In the lab, unstrained ZrAl2 (P63/mmc) shows a band gap of 0 eV (a metal, no gap).
Task: estimate the HSE06 result for zirconium dialuminide (ZrAl2) (P6/mmm, No. 191) (-1.5% uniaxial strain along [1-100]).
Answer: theoretical band gap 0.00 eV

Task: estimate the HSE06 result for ordered CaInI2.5Cl0.5 (Amm2, No. 38).
Answer: theoretical band gap 3.62 eV